DFT results

Formula; Symmetry; Functional; Depth of the hole polaron level [eV]; Stabilisation energy of the self-trapped hole relative to the delocalised hole [eV]
potassium titanium oxide (K2Ti4O9); #12; r²SCAN; 2.21; 0.907